Simulation summary

| crystal | space group | system | method | work function [eV] |
|---|---|---|---|---|
| As2 S1 Sc6 | C2/m | (3 1 0) facet | r²SCAN | 3.4 |